Relaxed structures from a DFT study of interstitial Mg at the 90° Shockley partial in Si (Fd-3m)

They can include metastable forms and reference structures, such as a clean host or a free molecule. Learned potentials proposed many of the starting structures, and made any amorphous part.

The defect in the dipole's cell (MgSi576), relaxed in r2SCAN:
577
Lattice="18.8433 -18.9121 -0.0004 21.0148 18.9121 -0.0003 0 0 15.3992" pbc="T T T"
Si 16.46 -12.985 0.037
Si 23.087 -12.992 0.041
Si 18.675 -12.201 0.032
Si 25.258 -12.158 0.037
Si 11.927 -9.859 0.026
Si 7.477 -6.663 0.046
Si 9.706 -5.793 0.042
Si 30.716 3.348 0.047
Si 30.713 5.772 0.036
Si 32.942 6.651 0.039
Si 26.254 9.053 0.002
Si 28.495 9.85 0.029
Si 15.16 12.174 0.033
Si 21.757 12.21 0.033
Si 17.34 12.988 0.039
Si 23.973 12.997 0.042
Si 21.016 -16.151 0.09
Si 16.565 -15.342 0.075
Si 9.698 -3.376 0.063
Si 31.747 -2.868 0.112
Si 5.073 -2.75 0.1
Si 35.362 2.782 0.089
Si 8.653 2.898 0.125
Si 4.348 3.569 0.094
Si 17.262 15.338 0.134
Si 23.877 15.356 0.081
Si 19.431 16.166 0.085
Si 4.754 -0.393 0.248
Si 37.974 -0.388 0.158
Si 2.5 0.405 0.173
Si 35.731 0.437 0.269
Si 31.265 -0.588 0.428
Si 9.101 0.62 0.524
Si 11.365 0.631 1.423
Si 29.026 -0.599 1.489
Si 15.738 -0.395 1.698
Si 26.419 -3.586 1.83
Si 13.146 -3.476 1.823
Si 19.887 -3.542 1.841
Si 28.63 -2.889 1.81
Si 15.444 -2.742 1.823
Si 22.118 -2.734 1.841
Si 22.377 -0.383 1.795
Si 17.997 0.397 1.77
Si 24.625 0.41 1.759
Si 18.281 2.746 1.825
Si 24.958 2.752 1.846
Si 11.779 2.913 1.784
Si 13.992 3.599 1.806
Si 20.516 3.552 1.842
Si 14.054 5.938 1.847
Si 15.292 -9.841 1.924
Si 21.946 -9.844 1.919
Si 28.519 -9.795 1.872
Si 17.523 -9.056 1.916
Si 24.14 -9.036 1.912
Si 30.731 -6.785 1.872
Si 17.554 -6.693 1.878
Si 24.156 -6.693 1.877
Si 13.082 -5.857 1.877
Si 19.784 -5.901 1.875
Si 26.361 -5.923 1.86
Si 27.26 3.483 1.851
Si 20.628 5.911 1.874
Si 27.331 5.861 1.892
Si 16.259 6.706 1.868
Si 22.862 6.7 1.886
Si 9.689 6.801 1.863
Si 16.28 9.05 1.906
Si 22.898 9.062 1.919
Si 11.902 9.811 1.872
Si 25.131 9.844 1.931
Si 18.478 9.852 1.917
Si 17.706 -16.139 2.006
Si 19.903 -15.347 2.006
Si 13.089 -13.018 1.97
Si 19.791 -12.992 1.963
Si 15.318 -12.211 1.957
Si 21.988 -12.197 1.959
Si 10.812 -9.032 1.952
Si 10.826 -6.626 1.955
Si 32.908 -5.972 1.961
Si 6.322 -5.892 1.976
Si 32.841 -3.641 2.018
Si 6.251 -3.519 2.012
Si 34.972 -2.752 2.031
Si 8.471 -2.652 2.023
Si 31.951 2.65 2.007
Si 5.448 2.769 2.028
Si 34.172 3.523 2.003
Si 7.575 3.663 2.037
Si 7.511 5.994 1.967
Si 29.594 6.615 1.953
Si 29.61 9.022 1.953
Si 18.445 12.206 1.96
Si 25.11 12.215 1.962
Si 20.643 13.002 1.962
Si 20.543 15.358 2.005
Si 22.741 16.152 2.012
Si 1.433 -0.399 2.088
Si 39.044 0.415 2.078
Si 34.601 -0.406 2.163
Si 5.825 0.423 2.193
Si 32.307 0.304 2.308
Si 8.1 -0.312 2.382
Si 12.374 -0.305 3.42
Si 28.028 0.308 3.487
Si 25.734 -0.391 3.643
Si 14.664 0.407 3.597
Si 25.415 -2.736 3.748
Si 12.024 -2.648 3.74
Si 19.067 -0.397 3.706
Si 21.317 0.412 3.723
Si 14.996 2.751 3.724
Si 10.777 3.761 3.735
Si 18.639 -9.84 3.845
Si 25.226 -9.821 3.841
Si 14.167 -9.05 3.845
Si 20.853 -9.047 3.839
Si 27.422 -9.045 3.799
Si 14.195 -6.669 3.807
Si 20.88 -6.689 3.803
Si 27.42 -6.725 3.787
Si 29.638 -6.044 3.785
Si 16.448 -5.902 3.797
Si 23.093 -5.884 3.798
Si 29.64 -3.74 3.753
Si 16.544 -3.539 3.756
Si 23.194 -3.528 3.765
Si 18.802 -2.75 3.761
Si 28.389 2.652 3.763
Si 21.601 2.763 3.766
Si 17.217 3.541 3.752
Si 23.863 3.549 3.775
Si 17.323 5.899 3.79
Si 23.967 5.911 3.809
Si 10.781 6.066 3.776
Si 12.999 6.744 3.777
Si 19.537 6.7 3.803
Si 26.223 6.674 3.822
Si 13 9.064 3.798
Si 19.572 9.058 3.838
Si 15.197 9.838 3.834
Si 21.787 9.85 3.848
Si 21.022 -16.149 3.936
Si 16.564 -15.345 3.922
Si 16.461 -12.986 3.885
Si 23.09 -12.989 3.89
Si 18.676 -12.2 3.881
Si 25.261 -12.154 3.886
Si 11.928 -9.851 3.876
Si 7.477 -6.663 3.896
Si 9.706 -5.793 3.892
Si 9.697 -3.376 3.913
Si 5.076 -2.751 3.948
Si 35.366 2.764 3.931
Si 30.726 3.371 3.905
Si 4.353 3.571 3.942
Si 30.717 5.787 3.89
Si 32.946 6.663 3.89
Si 26.255 9.054 3.854
Si 28.496 9.849 3.879
Si 15.166 12.172 3.877
Si 21.759 12.209 3.882
Si 17.34 13.002 3.884
Si 23.974 12.995 3.892
Si 17.249 15.354 3.931
Si 23.88 15.355 3.93
Si 19.426 16.165 3.932
Si 31.769 -2.877 3.963
Si 37.966 -0.389 3.998
Si 2.517 0.408 4.011
Si 35.709 0.41 4.044
Si 8.652 2.898 3.975
Si 4.764 -0.392 4.091
Si 31.331 -0.595 4.339
Si 9.099 0.62 4.375
Si 29.079 -0.598 5.344
Si 11.363 0.631 5.274
Si 15.736 -0.395 5.549
Si 22.411 -0.382 5.636
Si 17.994 0.398 5.621
Si 24.678 0.403 5.597
Si 11.778 2.913 5.635
Si 28.52 -9.792 5.721
Si 30.733 -6.778 5.72
Si 17.557 -6.69 5.727
Si 24.163 -6.687 5.726
Si 13.082 -5.856 5.727
Si 19.789 -5.898 5.723
Si 26.368 -5.914 5.707
Si 26.432 -3.575 5.678
Si 13.145 -3.475 5.674
Si 19.894 -3.539 5.688
Si 28.648 -2.883 5.657
Si 15.443 -2.741 5.674
Si 22.128 -2.732 5.685
Si 18.281 2.747 5.675
Si 24.972 2.749 5.692
Si 27.275 3.475 5.7
Si 13.991 3.6 5.657
Si 20.516 3.553 5.693
Si 14.053 5.939 5.697
Si 20.628 5.912 5.726
Si 27.338 5.856 5.741
Si 16.258 6.707 5.719
Si 22.862 6.7 5.737
Si 9.689 6.803 5.713
Si 11.903 9.817 5.722
Si 17.715 -16.135 5.849
Si 13.096 -13.011 5.816
Si 19.796 -12.988 5.811
Si 15.324 -12.206 5.805
Si 21.992 -12.194 5.808
Si 15.296 -9.837 5.773
Si 21.95 -9.84 5.768
Si 17.526 -9.053 5.765
Si 10.813 -9.03 5.804
Si 24.145 -9.031 5.762
Si 10.826 -6.625 5.806
Si 32.915 -5.977 5.807
Si 6.322 -5.891 5.827
Si 34.184 3.533 5.839
Si 7.512 5.996 5.817
Si 29.597 6.62 5.807
Si 29.61 9.026 5.806
Si 16.28 9.051 5.755
Si 22.898 9.063 5.77
Si 25.131 9.845 5.782
Si 18.477 9.855 5.766
Si 18.446 12.209 5.801
Si 25.109 12.215 5.813
Si 20.645 13.001 5.81
Si 20.546 15.356 5.845
Si 19.91 -15.343 5.852
Si 32.858 -3.649 5.871
Si 6.25 -3.518 5.862
Si 34.987 -2.751 5.854
Si 8.47 -2.651 5.874
Si 1.455 -0.397 5.922
Si 39.078 0.422 5.893
Si 31.968 2.657 5.86
Si 5.448 2.77 5.878
Si 7.574 3.664 5.887
Si 22.744 16.152 5.859
Si 34.649 -0.402 5.98
Si 5.822 0.423 6.045
Si 8.098 -0.312 6.233
Si 32.377 0.323 6.189
Si 12.372 -0.304 7.271
Si 28.084 0.296 7.378
Si 14.662 0.407 7.447
Si 19.076 -0.398 7.549
Si 25.77 -0.39 7.501
Si 27.423 -9.041 7.649
Si 27.421 -6.721 7.636
Si 29.639 -6.036 7.634
Si 16.449 -5.902 7.647
Si 23.097 -5.88 7.646
Si 29.646 -3.73 7.608
Si 16.547 -3.539 7.604
Si 23.197 -3.524 7.611
Si 18.807 -2.749 7.608
Si 25.417 -2.731 7.594
Si 12.023 -2.647 7.591
Si 21.331 0.409 7.561
Si 28.4 2.648 7.618
Si 14.996 2.751 7.574
Si 21.606 2.76 7.613
Si 17.217 3.542 7.602
Si 23.869 3.545 7.621
Si 10.777 3.761 7.585
Si 17.322 5.9 7.64
Si 10.781 6.066 7.626
Si 12.999 6.746 7.627
Si 13 9.068 7.648
Si 16.471 -12.977 7.734
Si 23.09 -12.988 7.74
Si 18.684 -12.194 7.73
Si 25.261 -12.153 7.736
Si 11.93 -9.853 7.727
Si 18.643 -9.836 7.694
Si 25.227 -9.819 7.691
Si 14.169 -9.05 7.695
Si 20.856 -9.043 7.688
Si 7.476 -6.661 7.747
Si 14.196 -6.669 7.656
Si 20.883 -6.685 7.652
Si 9.706 -5.792 7.743
Si 30.722 5.787 7.742
Si 23.97 5.908 7.656
Si 19.536 6.703 7.654
Si 26.226 6.67 7.669
Si 32.951 6.66 7.739
Si 19.57 9.063 7.689
Si 26.256 9.052 7.703
Si 15.199 9.838 7.686
Si 21.787 9.851 7.698
Si 28.495 9.852 7.73
Si 15.167 12.172 7.726
Si 21.757 12.211 7.732
Si 17.345 12.994 7.734
Si 23.973 12.997 7.743
Si 17.266 15.347 7.746
Si 21.02 -16.149 7.786
Si 16.582 -15.332 7.767
Si 9.697 -3.375 7.764
Si 31.78 -2.874 7.802
Si 5.074 -2.75 7.799
Si 38.044 -0.385 7.821
Si 35.836 0.458 7.781
Si 35.386 2.792 7.764
Si 8.651 2.899 7.825
Si 30.735 3.369 7.756
Si 4.351 3.571 7.792
Si 23.878 15.357 7.78
Si 19.441 16.164 7.778
Si 4.758 -0.392 7.944
Si 2.508 0.408 7.864
Si 31.366 -0.59 8.17
Si 9.096 0.62 8.226
Si 11.361 0.631 9.125
Si 29.126 -0.576 9.278
Si 15.739 -0.395 9.395
Si 24.676 0.4 9.443
Si 26.421 -3.571 9.527
Si 13.146 -3.475 9.523
Si 19.895 -3.539 9.537
Si 28.631 -2.86 9.497
Si 15.445 -2.741 9.522
Si 22.13 -2.732 9.534
Si 22.41 -0.383 9.481
Si 17.998 0.397 9.464
Si 18.282 2.746 9.523
Si 24.972 2.746 9.541
Si 11.778 2.913 9.485
Si 27.275 3.473 9.549
Si 13.991 3.6 9.506
Si 20.518 3.551 9.539
Si 14.053 5.939 9.546
Si 15.296 -9.838 9.623
Si 21.948 -9.84 9.618
Si 28.52 -9.791 9.571
Si 17.527 -9.054 9.614
Si 24.143 -9.032 9.611
Si 30.73 -6.77 9.57
Si 17.557 -6.691 9.576
Si 24.161 -6.687 9.576
Si 13.083 -5.857 9.577
Si 19.789 -5.898 9.572
Si 26.366 -5.913 9.557
Si 20.629 5.911 9.573
Si 27.338 5.854 9.59
Si 16.259 6.707 9.569
Si 22.863 6.699 9.584
Si 9.689 6.804 9.562
Si 16.281 9.051 9.606
Si 22.899 9.062 9.619
Si 11.904 9.822 9.572
Si 25.131 9.844 9.631
Si 18.476 9.859 9.619
Si 17.711 -16.133 9.701
Si 19.907 -15.344 9.704
Si 13.101 -13.018 9.666
Si 19.795 -12.989 9.662
Si 15.326 -12.209 9.655
Si 21.991 -12.194 9.658
Si 10.814 -9.032 9.653
Si 10.827 -6.626 9.656
Si 32.919 -5.979 9.661
Si 6.321 -5.89 9.677
Si 32.836 -3.648 9.723
Si 6.249 -3.517 9.713
Si 8.469 -2.651 9.725
Si 35.003 -2.74 9.662
Si 34.759 -0.292 9.699
Si 31.976 2.661 9.714
Si 5.446 2.77 9.729
Si 34.192 3.521 9.688
Si 7.573 3.664 9.737
Si 7.511 5.996 9.667
Si 29.597 6.62 9.655
Si 29.61 9.026 9.655
Si 18.444 12.216 9.658
Si 25.109 12.215 9.663
Si 20.644 13.004 9.663
Si 20.544 15.358 9.701
Si 22.742 16.154 9.712
Si 1.446 -0.395 9.783
Si 39.066 0.424 9.762
Si 5.817 0.423 9.898
Si 32.433 0.331 9.992
Si 8.094 -0.312 10.085
Si 12.374 -0.305 11.119
Si 28.019 0.3 11.24
Si 14.665 0.407 11.295
Si 12.024 -2.647 11.44
Si 19.072 -0.398 11.396
Si 25.731 -0.391 11.364
Si 21.324 0.409 11.406
Si 14.997 2.751 11.422
Si 10.777 3.762 11.435
Si 18.638 -9.841 11.544
Si 25.218 -9.828 11.541
Si 14.167 -9.053 11.544
Si 27.412 -9.056 11.499
Si 20.852 -9.048 11.538
Si 14.195 -6.671 11.506
Si 20.88 -6.689 11.502
Si 27.4 -6.74 11.488
Si 29.618 -6.072 11.492
Si 16.448 -5.903 11.496
Si 23.092 -5.884 11.497
Si 29.504 -3.775 11.466
Si 16.547 -3.54 11.453
Si 23.192 -3.528 11.464
Si 18.806 -2.75 11.457
Si 25.412 -2.735 11.453
Si 28.383 2.645 11.474
Si 21.604 2.76 11.461
Si 17.218 3.541 11.45
Si 23.866 3.545 11.468
Si 17.323 5.899 11.489
Si 23.969 5.908 11.505
Si 10.781 6.067 11.475
Si 12.999 6.746 11.476
Si 19.538 6.701 11.502
Si 26.225 6.671 11.517
Si 13 9.067 11.497
Si 19.571 9.06 11.537
Si 15.199 9.837 11.536
Si 21.787 9.851 11.548
Si 21.016 -16.15 11.639
Si 16.569 -15.346 11.621
Si 16.463 -12.987 11.586
Si 23.086 -12.993 11.59
Si 18.677 -12.201 11.581
Si 25.256 -12.16 11.586
Si 11.93 -9.859 11.575
Si 7.476 -6.662 11.597
Si 9.706 -5.792 11.592
Si 9.697 -3.375 11.613
Si 35.366 2.78 11.632
Si 30.718 3.362 11.601
Si 4.348 3.568 11.644
Si 30.717 5.781 11.588
Si 32.949 6.651 11.588
Si 26.255 9.052 11.551
Si 28.495 9.85 11.579
Si 15.165 12.172 11.581
Si 21.758 12.211 11.583
Si 17.334 13.013 11.584
Si 23.973 12.997 11.593
Si 17.245 15.376 11.628
Si 23.877 15.357 11.631
Si 19.431 16.171 11.631
Si 31.621 -2.955 11.653
Si 5.073 -2.749 11.65
Mg 33.683 -1.486 11.698
Si 38.005 -0.382 11.69
Si 2.5 0.406 11.723
Si 35.772 0.438 11.734
Si 8.652 2.899 11.675
Si 4.753 -0.392 11.799
Si 31.179 -0.574 11.901
Si 9.097 0.621 12.076
Si 11.363 0.631 12.973
Si 28.997 -0.576 13.16
Si 15.739 -0.396 13.245
Si 22.385 -0.382 13.334
Si 17.999 0.396 13.314
Si 24.636 0.405 13.294
Si 11.779 2.913 13.334
Si 28.518 -9.793 13.421
Si 30.728 -6.781 13.426
Si 17.554 -6.694 13.426
Si 24.15 -6.697 13.428
Si 13.083 -5.858 13.426
Si 19.786 -5.901 13.422
Si 26.352 -5.927 13.413
Si 26.396 -3.591 13.393
Si 13.147 -3.476 13.373
Si 19.89 -3.541 13.387
Si 28.594 -2.87 13.393
Si 15.445 -2.742 13.372
Si 22.123 -2.734 13.385
Si 18.282 2.745 13.373
Si 24.96 2.748 13.393
Si 27.263 3.478 13.398
Si 13.992 3.599 13.355
Si 20.518 3.551 13.389
Si 14.054 5.939 13.396
Si 20.629 5.91 13.423
Si 27.333 5.857 13.44
Si 16.259 6.706 13.418
Si 22.863 6.699 13.434
Si 9.689 6.802 13.413
Si 11.903 9.814 13.421
Si 13.089 -13.028 13.519
Si 19.791 -12.992 13.513
Si 15.317 -12.216 13.505
Si 21.987 -12.199 13.509
Si 15.292 -9.844 13.473
Si 21.943 -9.846 13.469
Si 17.523 -9.058 13.464
Si 10.813 -9.034 13.502
Si 24.137 -9.039 13.462
Si 10.827 -6.628 13.505
Si 32.912 -5.977 13.508
Si 6.321 -5.89 13.526
Si 31.947 2.632 13.543
Si 34.167 3.508 13.547
Si 7.511 5.995 13.517
Si 29.594 6.615 13.503
Si 29.61 9.022 13.504
Si 16.281 9.051 13.457
Si 22.899 9.062 13.468
Si 25.131 9.844 13.48
Si 18.476 9.859 13.464
Si 18.442 12.217 13.501
Si 25.109 12.215 13.512
Si 20.642 13.004 13.512
Si 17.704 -16.136 13.557
Si 19.902 -15.347 13.556
Si 32.823 -3.643 13.574
Si 6.25 -3.517 13.562
Si 35.007 -2.766 13.626
Si 8.47 -2.651 13.574
Si 1.43 -0.397 13.641
Si 39.042 0.419 13.628
Si 5.446 2.769 13.579
Si 7.573 3.663 13.587
Si 20.539 15.359 13.551
Si 22.738 16.153 13.562
Si 5.819 0.422 13.748
Si 34.681 -0.331 13.756
Si 32.296 0.269 13.811
Si 8.096 -0.312 13.934
Si 12.376 -0.305 14.968
Si 27.931 0.318 15.078
Si 14.667 0.406 15.145
Si 25.672 -0.391 15.219
Si 27.418 -9.05 15.349
Si 27.412 -6.732 15.338
Si 29.63 -6.054 15.341
Si 16.447 -5.904 15.346
Si 23.086 -5.888 15.349
Si 29.625 -3.752 15.308
Si 16.545 -3.541 15.304
Si 23.177 -3.533 15.319
Si 18.804 -2.751 15.309
Si 25.391 -2.74 15.309
Si 12.025 -2.648 15.289
Si 19.067 -0.399 15.251
Si 21.316 0.41 15.264
Si 28.368 2.649 15.322
Si 14.997 2.751 15.272
Si 21.6 2.761 15.314
Si 17.219 3.541 15.3
Si 23.861 3.547 15.321
Si 10.777 3.761 15.284
Si 17.324 5.898 15.339
Si 10.782 6.066 15.325
Si 13 6.743 15.326
Si 13 9.063 15.348
Si 18.636 -9.842 15.395
Si 25.222 -9.825 15.391
Si 14.165 -9.055 15.394
Si 20.85 -9.049 15.389
Si 14.194 -6.672 15.355
Si 20.875 -6.692 15.353
Si 23.967 5.91 15.356
Si 19.537 6.702 15.35
Si 26.222 6.674 15.368
Si 19.571 9.062 15.385
Si 15.196 9.839 15.385
Si 21.787 9.85 15.397
